At the harmonic transition-state theory on r2SCAN+rVV10//rev-vdW-DF2 level, the reaction Al(C2H5)2(EtCp)* → Al(C2H5)2* + (EtCp)* on Al/Ni-terminated NiAl(110) (remark: the same calculation in rev-vdW-DF2 missed its lab check on barriers; a bond is so stretched that an adsorbate may be little more than its pieces; only an estimate, as no saddle converged) shows a log10 of the rate constant of the forward reaction in s⁻¹ at 200 °C of 8.7, a log10 of the rate constant of the forward reaction in s⁻¹ at 300 °C of 9.5 and a log10 of the rate constant of the forward reaction in s⁻¹ at 400 °C of 10.0.

At the harmonic transition-state theory on RPBE//rev-vdW-DF2 level, the elementary step NbCl2(ads) + H(ads) → NbCl(ads) + HCl(ads) on the Si-terminated (10-12) surface of NbSi2 (remark: the surface itself rearranges) shows a log₁₀(k1/s⁻¹), forward step, per site with θ = 1 for each adsorbed reactant, T = 200 °C of 4.4, a log₁₀(k1/s⁻¹), forward step, per site with θ = 1 for each adsorbed reactant, T = 300 °C of 6.1 and a log₁₀(k1/s⁻¹), forward step, per site with θ = 1 for each adsorbed reactant, T = 400 °C of 7.4.

According to harmonic transition-state theory on r2SCAN+rVV10//rev-vdW-DF2, HCOOH* → HCOO* + H* on Mo(110) precovered with 2.7 CH2CHCH2/nm² (1.12 nm² cell) (remark: the same calculation in rev-vdW-DF2 missed its lab check on clean surfaces' barriers; the barrier may be too high, as the path starts above the reactants' lowest state) has a log10 of the rate constant of the forward reaction in s⁻¹ at 200 °C of 8.7, a log10 of the rate constant of the forward reaction in s⁻¹ at 300 °C of 9.7, a log10 of the rate constant of the forward reaction in s⁻¹ at 400 °C of 10.3 and a 300 °C reverse rate constant per site at unit coverages, log10(k/s⁻¹) of -5.6.

At the harmonic transition-state theory on RPBE//rev-vdW-DF2 level, the reaction SiFCH3* → SiCH3* + F* on Ir(111) shows a log10 of the rate constant of the forward reaction in s⁻¹ at 200 °C of 1.0, a log10 of the rate constant of the forward reaction in s⁻¹ at 300 °C of 3.1, a log10 of the rate constant of the forward reaction in s⁻¹ at 400 °C of 4.5 and a 300 °C reverse rate constant per site at unit coverages, log10(k/s⁻¹) of 12.2.

According to harmonic transition-state theory on RPBE//rev-vdW-DF2, the reaction W((CH3)3CN)2(N(CH3)2)2* + O* → W(CH3C(CH2)(CH3)N)((CH3)3CN)(N(CH3)2)2* + OH* on W(110) has a log₁₀(k1/s⁻¹), forward step, per site with θ = 1 for each adsorbed reactant, T = 200 °C of -3.6, a log₁₀(k1/s⁻¹), forward step, per site with θ = 1 for each adsorbed reactant, T = 300 °C of -0.8, a log₁₀(k1/s⁻¹), forward step, per site with θ = 1 for each adsorbed reactant, T = 400 °C of 1.2 and a 300 °C reverse rate constant per site at unit coverages, log10(k/s⁻¹) of 5.7.

According to harmonic transition-state theory on r2SCAN+rVV10//rev-vdW-DF2, the bond scission of adsorbed SiHF3 that gives SiF3* and H* on ruthenium (0001) (remark: the same calculation in rev-vdW-DF2 missed its lab check on barriers; it probably has a faster way to split; no saddle was found on the path) has a log10 of the rate constant of the forward reaction in s⁻¹ at 200 °C of 11.3, a log10 of the rate constant of the forward reaction in s⁻¹ at 300 °C of 11.6, a log10 of the rate constant of the forward reaction in s⁻¹ at 400 °C of 11.9, a 300 °C reverse rate constant per site at unit coverages, log10(k/s⁻¹) of -2.6 and a log10 of the reactive sticking probability at 300 °C of -0.8.

At the harmonic transition-state theory on optB88-vdW//rev-vdW-DF2 level, CHC(C)NCHC* dissociation into CCHNCC* and CH* on Ni(111) (remark: the same calculation in rev-vdW-DF2 missed its lab check on barriers) shows a log10 of the rate constant of the forward reaction in s⁻¹ at 200 °C of 6.3, a log10 of the rate constant of the forward reaction in s⁻¹ at 300 °C of 7.5, a log10 of the rate constant of the forward reaction in s⁻¹ at 400 °C of 8.4 and a 300 °C reverse rate constant per site at unit coverages, log10(k/s⁻¹) of 4.7.

According to harmonic transition-state theory on optB88-vdW//rev-vdW-DF2, the reaction chd* → cyclo[CH2CHCHCHCHCH]* + H* on Al-terminated Al3Ti(110) (chd: 1,3-cyclohexadiene) (remark: the same calculation in rev-vdW-DF2 missed its lab check on barriers) has a log10 of the rate constant of the forward reaction in s⁻¹ at 200 °C of 4.3, a log10 of the rate constant of the forward reaction in s⁻¹ at 300 °C of 5.8, a log10 of the rate constant of the forward reaction in s⁻¹ at 400 °C of 6.9, a 300 °C reverse rate constant per site at unit coverages, log10(k/s⁻¹) of 6.2 and a log10 of the reactive sticking probability at 300 °C of -4.0.

At the harmonic transition-state theory on optB88-vdW//rev-vdW-DF2 level, SiCl3F* dissociation to SiCl2F* + Cl* on the NiSi(111) surface exposing both Ni and Si (remark: the same calculation in rev-vdW-DF2 missed its lab check on barriers) shows a log10 of the rate constant of the forward reaction in s⁻¹ at 200 °C of 6.1, a log10 of the rate constant of the forward reaction in s⁻¹ at 300 °C of 7.2, a log10 of the rate constant of the forward reaction in s⁻¹ at 400 °C of 8.0, a 300 °C reverse rate constant per site at unit coverages, log10(k/s⁻¹) of -5.1 and a log10 of the reactive sticking probability at 300 °C of -4.9.

According to harmonic transition-state theory on r2SCAN+rVV10//rev-vdW-DF2, the reaction MoH2(cyclo[CCHCHCHCH])(Cp)* → MoH2(Cp)* + cyclo[CCHCHCHCH]* on Si-terminated tetragonal MoSi2(112) (remark: the same calculation in rev-vdW-DF2 missed its lab check on barriers; the barrier may be far too high, as the path may not begin at the reactant's lowest pose; an earlier saddle may be higher; no saddle, and the path may rise further) has a log10 of the rate constant of the forward reaction in s⁻¹ at 200 °C of 3.4, a log10 of the rate constant of the forward reaction in s⁻¹ at 300 °C of 5.3, a log10 of the rate constant of the forward reaction in s⁻¹ at 400 °C of 6.6 and a 300 °C reverse rate constant per site at unit coverages, log10(k/s⁻¹) of 1.4.

According to harmonic transition-state theory on rev-vdW-DF2, the reaction Ru(acac)2* → Ru(CH3C(O)CC(CH3)O)(acac)* + H* on Al-terminated RuAl(100) (acac: acetylacetonate) (remark: this method missed its lab check on barriers; the barrier may be too low, as DFT didn't follow the whole path) has a log10 of the rate constant of the forward reaction in s⁻¹ at 200 °C of -6.0, a log10 of the rate constant of the forward reaction in s⁻¹ at 300 °C of -2.6, a log10 of the rate constant of the forward reaction in s⁻¹ at 400 °C of -0.2 and a 300 °C reverse rate constant per site at unit coverages, log10(k/s⁻¹) of -4.3.

At the harmonic transition-state theory on optB88-vdW//rev-vdW-DF2 level, the reaction Rh(MeCp)* → Rh* + (MeCp)* on Rh(111) (remark: the same calculation in rev-vdW-DF2 missed its lab check on barriers; DFT didn't follow the whole path) shows a log10 of the rate constant of the forward reaction in s⁻¹ at 200 °C of 1.7, a log10 of the rate constant of the forward reaction in s⁻¹ at 300 °C of 3.4, a log10 of the rate constant of the forward reaction in s⁻¹ at 400 °C of 4.6 and a 300 °C reverse rate constant per site at unit coverages, log10(k/s⁻¹) of 6.1.